First-principles data

GGA-PBEsol run on Cu (#225), densely packed step exposing a triangular microfacet (step B) on the (111) facet, unreconstructed, one layer high, from the vicinal (331) surface with terraces 5.1 Å wide, for the Cu atom with 11 neighbours within 3.03 Å finished: outward displacement from the bulk site (normal to the vicinal surface) = 0.01 Å, mean change in its bond lengths from the bulk = -0.4 %, centre of its occupied d states (relative to the Fermi level) = -2.83 eV